DFT results

compound, case, method, remark, electron affinity [eV]
V2MoO8, "2D slab, +0.5% uniaxial strain along a shortest lattice vector", r²SCAN, doubtful, 7.16